crystal; space group; case; functional; calculated smallest direct gap [eV]
InGa2P3 (indium gallium phosphide); Cmc21, #36; (110) surface, 3.9 Å thin film; LDA; 2.151